Simulation summary

| Crystal | Symmetry | Theory | Volume [Å3/atom] |
|---|---|---|---|
| orthorhombic FeNiB2 | Amm2 | SevenNet-0 (machine-learned potential) | 8.0 |